DFT results

Crystal; Symmetry; System; Theory; Remark; Result; experiment
monoclinic FrAsH; C2/m; neutral V_H, 36-atom simulation cell; MS1; -; "total spin magnetic moment of the cell 1 μ_B; maximum local spin moment 0.221 μ_B"; -
triclinic Se₅S₃; P1; -; r2SCAN+D3(BJ); -; "G_Hill 8.68 GPa; Hill-averaged Young's modulus 21.65 GPa; highest phonon frequency at q = 0 for the cell used in the calculation 419.8 cm^-1; ΔH_mix from the C2/c end members Se and S 27.25 meV/atom; Poisson's ratio (Voigt–Reuss–Hill average) 0.247"; -
monoclinic CoPdHf₃Si₄; Cm; -; PBEsol; -; enthalpy of formation -0.80 eV per atom; -
Ta2NbWC4; P4mm; (110) surface, 8.8 Å film; r2SCAN+SOC; -; work function Φ 3.70 eV; -
La2Mn3RhP4; P-4m2; V substituting for Mn (site 3 of 3), 1 in 9; r2SCAN; doubtful: a missing or small moment may come from starting with too little spin, or none; mean dopant-site bond length (CN = 4) 2.368 Å; -
orthorhombic SrPd₂Al; Pmmn; (010) slab, 13.8 Å thin film; PBEsol; -; surface energy σ 1.22 J m⁻²; -
orthorhombic MgCoCrS₄; Imma; P_S (next to 2 Co, 1 Cr and 1 Mg), 1-in-16 replacement; PBEsol+DMFT; -; "long-time d-shell moment in the paramagnet (maximum over sites) 3.156 μ_B; largest instantaneous d-electron local moment 3.381 μ_B"; -
orthorhombic La₅IrGa₂; Pbam; -; PBEsol; -; V/N 28.2 Å³/atom; -
Ca2CdI6; P-31m; sheet, 1 layer; r2SCAN+D3(BJ); -; electron effective mass 0.82 m₀; -
Ca₂Cu₃; -; (101̄0)-oriented film, thickness ≈ 11 Å; HSE06; -; work function Φ 3.11 eV; -
rhombohedral RbGdO₂; R3̄m; S_O, 1-in-14 replacement; HSE06; -; "calculated largest gap near EF 4.430 eV; calculated electronic gap between occupied and empty levels 4.430 eV; total spin magnetic moment of the cell 49 μ_B; maximum local spin moment 6.941 μ_B"; -
cubic Cs₃IrH₆; Fm3̄m; (110) slab, 12.7 Å thin film; TM; doubtful: it includes the strain energy of another functional's geometry; surface energy σ 0.36 J m⁻²; -
rhombohedral CuInHf₂O₆; R3; neutral V_Cu, 70-atom simulation cell; N12; -; "calculated largest gap near EF 1.899 eV; calculated electronic gap between occupied and empty levels 0.000 eV"; -
trigonal BaY₂S₃; P3̄m1; Sc_Y, 1-in-8 replacement; r2SCAN+SOC; doubtful: it includes the strain energy of another functional's geometry; substitution energy 0.61 eV; -
orthorhombic Ca₂AsH; Cmcm; Bi_Ca (12-fold site), 1-in-16 replacement; HSE06; doubtful: it includes the strain energy of another functional's geometry; substitution energy 3.29 eV; -
Na2HgBr4; Cmmm; -; r2SCAN; -; "calculated largest gap near EF 2.341 eV; calculated electronic gap between occupied and empty levels 2.341 eV"; -
Hf2TaS5Te; Cm; sheet, 1 layer; r2SCAN+D3(BJ); -; enthalpy of formation -1.42 eV per atom; -
M-YTaO₄; C2/c; Mn_Ta, 1-in-4 replacement; MS1; doubtful: it includes the strain energy of another functional's geometry; substitution energy 5.24 eV; -
WAl5; P6322; Pd substituting for Al (site 3 of 3), 1 in 30; r2SCAN; -; "length of lattice vector a 4.847 Å; c 8.887 Å; mean dopant-site bond length (CN = 12) 2.752 Å; relative change in volume per atom -0.151 %"; -
BaZnBiSb; I4/mmm; (100) surface, 11.3 Å film; SG4; -; density of states within about 0.2 eV of the Fermi energy 0.436 states/eV per atom; -
rutile-type RuO₂; -; Mo_Ru, 1-in-8 replacement; r2SCAN+rVV10; -; density of states within about 0.4 eV of the Fermi energy 0.610 states/eV per atom; -
hexagonal Na₃Ba₃AsSb₂; P6̄2m; (101̄0) slab, 7.2 Å thin film; HSE06; -; surface energy σ 0.61 J m⁻²; -
rhombohedral Au₃In₃Sb; R3̄; Cd_In, 1-in-12 replacement; HSE06; doubtful; density of states within about 0.4 eV of the Fermi energy 0.299 states/eV per atom; -
tetragonal GaSn₂Bi; I4̄2d; -; BEEF-vdW; -; enthalpy of formation 0.04 eV per atom; -
tetragonal Ba₄SrAu₂O₈; I4/mmm; neutral Baᵢ, 30-atom cell, chemical potentials of the pure elements; MS-B86bl; doubtful: it includes the strain energy of another functional's geometry; E_f 1.71 eV; -
rhombohedral Ti₂PdCu₂Zn₂; R3̄m; (101̄1) slab, 7.2 Å thin film; PBEsol; -; "mean distance to the closest neighbouring atom 2.455 Å; separation of the film's two opposite outermost atomic planes 5.446 Å; minimum distance between any two atoms 2.368 Å"; -
monoclinic ordered Mg₀.₅Zn₀.₅O; P2/m; neutral V_O (next to 5 Mg and 1 Zn), 32-atom simulation cell; HSE06; -; "calculated largest gap near EF 2.386 eV; calculated electronic gap between occupied and empty levels 2.386 eV"; Mg0.5Zn0.5O (alloy): band gap 4.5 eV (film, metastable solid solution)
rhombohedral Ta₂CSb₂; R3̄m; two-dimensional crystal, 2-layer; optB88-vdW; -; density of states within about 0.2 eV of the Fermi energy 0.426 states/eV per atom; -
monoclinic SnPtSSe₃; Cm; two-dimensional crystal, layer number N = 1; HSE06+D3; doubtful; ionization potential (IP) 6.26 eV; -
cubic CuSnSb; F4̄3m; Cd_Cu, 1-in-8 replacement; r2SCAN; doubtful; substitution energy 0.48 eV; -
Zn2In2O5; R3m; -; r2SCAN; -; "length of lattice vector a 3.433 Å; c 34.10 Å"; -
GaSiTe4; I-4; -; HSE06; -; density of states within about 0.4 eV of the Fermi energy 0.577 states/eV per atom; -